Computed values

transition-state theory on ωB97M-V//r2SCAN+rVV10 run on methylated amorphous SiO₂ with 2.8 × 10¹⁴ Si-CH₃/cm² and 1.4 × 10¹⁴ OH/cm² (SiOCH model), reaction APTES → C9H22NO3Si* + H* (by N-H scission, opening one of the surface's Si-O bonds; APTES = (3-aminopropyl)triethoxysilane), A = 1.45 nm², P = 10 Pa (remark: r2SCAN+rVV10 missed its lab check on sticking probabilities; one patch of a glass that a learned potential made; the product can fall back, so it assumes a further step that takes 1 s; the slab may have a lower form; with estimated vibrations) finished: log10(net TOF / s⁻¹) at 150 °C, without competing reactions = -7.3, log10(net TOF / s⁻¹) at 250 °C, without competing reactions = -9.4, log10(net TOF / s⁻¹) at 350 °C, without competing reactions = -10.9, log10(net TOF / s⁻¹) at 450 °C, without competing reactions = -12.0
transition-state theory on rev-vdW-DF2//r2SCAN+rVV10 run on bare Ru(0001), reaction HfCp(NMe2)3 → C11H22HfN3* + H* (by C-H scission; HfCp(NMe2)3 = (cyclopentadienyl)tris(dimethylamido)hafnium) at a full inhibitor layer of trichloro(propyl)silane (bound by Si(nPr)Cl3 → SiC3H7Cl* + 2 Cl*; 1.3 per nm²), 1.57 nm² cell, gas at 10 Pa (remark: not checked against measurements; assumes that the H is carried off; the inhibitors move aside, over an unknown barrier; with estimated vibrations) finished: log10(net TOF / s⁻¹) at 150 °C, without competing reactions = -1.1, log10(net TOF / s⁻¹) at 250 °C, without competing reactions = 1.6, log10(net TOF / s⁻¹) at 350 °C, without competing reactions = 2.9
transition-state theory on ωB97M-V//r2SCAN+rVV10 run on a-Si₃N₄ with an areal density of 4.3 per nm² for NH₂ and 4.3 per nm² for NH, reaction [C6H4N3]* + Mo(CO)6 → [C6H4N3]Mo(CO)5* + CO at a full inhibitor layer of benzotriazole (bound by benzotriazole + NH2* → C6H4N3* + NH3; 3.4 per nm²), A = 1.16 nm², P = 10 Pa (remark: not checked against measurements; its edge-sharing tetrahedra may be unusually reactive; one patch of a glass that a learned potential made; other bonds change too; the slab has a lower form; with estimated vibrations) finished: log10(net TOF / s⁻¹) at 150 °C, without competing reactions = -12.2, log10(net TOF / s⁻¹) at 250 °C, without competing reactions = -10.0, log10(net TOF / s⁻¹) at 350 °C, without competing reactions = -8.4
transition-state theory on optB88-vdW//r2SCAN+rVV10 run on clean W(110) surface, reaction MoCl5 → MoCl4* + Cl* at a full inhibitor layer of hexanethiol (bound by HexSH → C6H13S* + ½ H2; 6.1 per nm²), A = 1.48 nm², P = 10 Pa (remark: not checked against measurements; each molecule is taken to wait as the bound ion; from a constrained structure, not a true saddle; the adsorbed precursor is ionized, so this holds only at about one per cell; the final products' energy is unknown; the inhibitors move aside, over an unknown barrier; the top may be a constrained point on the way into the layer; with estimated vibrations) finished: log10(net TOF / s⁻¹) at 250 °C, without competing reactions = -28.1, log10(net TOF / s⁻¹) at 400 °C, without competing reactions = -22.0, log10(net TOF / s⁻¹) at 550 °C, without competing reactions = -18.1
transition-state theory on rev-vdW-DF2//r2SCAN+rVV10 run on amorphous Al₂O₃ with 7.2 OH/nm², reaction [C6H5N]H* + Hf(NMe2)4 → [C6H5N]Hf(NMe2)3* + HNMe2 (Hf(NMe2)4 = tetrakis(dimethylamido)hafnium) at a full inhibitor layer of aniline (bound by aniline + OH* → C6H6N* + H2O; 4.5 per nm²), less one molecule per cell,, A = 1.11 nm², P = 10 Pa (remark: not checked against measurements; one patch of a glass that a learned potential made; the slab has a lower form; with estimated vibrations) finished: log10(net TOF / s⁻¹) at 150 °C, without competing reactions = -22.0, log10(net TOF / s⁻¹) at 250 °C, without competing reactions = -19.0, log10(net TOF / s⁻¹) at 350 °C, without competing reactions = -17.0